First-principles data

CaMn2As2 (space group P-3m1) | PBE0 | calculated largest energy gap near the Fermi level: 1.792 eV | calculated E_LUMO − E_HOMO: 1.792 eV | highest spin moment of any atom: 4.445 μB
Na2Nb2Se3S (space group P3m1, no. 156), neutral missing Se atom (site 3 of 3), 32-site supercell | DFT (PBEsol) | calculated largest energy gap near the Fermi level: 0.321 eV | calculated E_LUMO − E_HOMO: 0.321 eV
HgZn4SSe4 (space group R3m, no. 160), P substituting for Se (site 1 of 4), 1 out of 12 | DFT (r2SCAN) | calculated largest energy gap near the Fermi level: 0.901 eV | calculated E_LUMO − E_HOMO: 0.000 eV
MgAl2GeO6 (space group C2/c, no. 15), Au substituting for Mg, 1 out of 4 | mBJ | calculated largest energy gap near the Fermi level: 2.950 eV | calculated E_LUMO − E_HOMO: 1.377 eV